We ran PET-OMat-S (machine-learned potential) on ordered Ta$_{0.5}$Nb$_{0.5}$B (P2$_{1}$/m, No. 11) (P21/m ordering, 40% unlike pairs) and found that its energy relative to the Amm2 order is 0.334 meV/atom.
We ran PBEsol on FeNbO2Se2 (Cmmm) (remark: not the ground state) and found that its density of states within about 0.2 eV of the Fermi level is 0.700 states/eV per atom, its spin polarisation near the Fermi level is -25.32 % and its largest spin moment on one atom is 2.965 μB.
We ran GFN1-xTB (tight binding) on ZrTi4N5 (I4/m) (+2% biaxial strain in the (001) plane) and found that its energy relative to the unstrained cell is 10.25 meV/atom and its mean in-plane stress, positive in tension is 7.595 GPa.
When Sr$_{3}$SiSe (P3m1, No. 156) (at 1 gigapascals) is calculated with PBE+D3(BJ) (remark: doubtful), the hole mass (harmonic mean over directions) is 0.437 m_e.